DFT results

CdScBi (P4/nmm) | MACE-MPA-0 (machine-learned potential) | volume 26 Å³/atom
trigonal ZnSnSeTe (P3m1, #156) | LDA | volume 28 Å³/atom
tetragonal Ti2NbCu6Al3 intermetallic (P4/mmm, #123), -1.5% biaxial strain in the (001) plane | HSE06 | calculated band gap 0.0 eV
tetragonal ZrAgZn6 intermetallic (P4/mmm, #123) | HSE06 (remark: doubtful: it includes the strain energy of another functional's geometry) | formation energy -0.1 eV/atom
trigonal Nb3CrAl2C2 (niobium chromium aluminum carbide) (P3m1, #156) | r²SCAN | lowest optical phonon at the zone centre (negative if imaginary) 89.31 cm⁻¹
trigonal WTiSi2C4 (P3m1, #156), P3m1 order with 30% unlike pairs | PBEsol+DMFT | largest lasting moment of a d shell in the paramagnet 0.094 μB | largest instantaneous moment of a d shell 1.477 μB | mass enhancement of the quasiparticles 1.022
tetragonal TaO2 (tantalum(IV) oxide) (I4_1/amd, #141) | WC (remark: doubtful: it includes the strain energy of another functional's geometry) | formation energy -2.6 eV/atom
CdTeO4 (Pmn21) | LDA | hole mass (harmonic mean over directions) 2.016 m_e